First-principles data

Q: What does r2SCAN meta-GGA give for intermetallic PaCoAl in P-62m, #189?
A: The N(EF) including spin-orbit coupling is 0.60 per eV per atom.

Task: estimate the r2SCAN meta-GGA result for intermetallic HfNbAl₂ in P4/mmm, #123.
Answer: N(EF) including spin-orbit coupling 0.49 per eV per atom and cohesive energy including spin-orbit coupling 5.27 eV per atom

Q: What does r2SCAN+rVV10 give for the strontium copper chromium telluride SrCuCrTe₃ in Cmcm, #63?
A: The N(EF) including spin-orbit coupling is 0.17 per eV per atom.

Q: What does r2SCAN meta-GGA give for the platinum zinc antimonide Pt₆ZnSb in Fm-3m, #225?
A: The N(EF) including spin-orbit coupling is 0.45 per eV per atom.